monoclinic AlGaAsSb (Pm) was studied in rSCAN (remark: doubtful: it includes the strain energy of another functional's geometry), where its energy of mixing from Ga2AsSb and Al2AsSb in the P3m1 structure equals 4.119 meV/atom.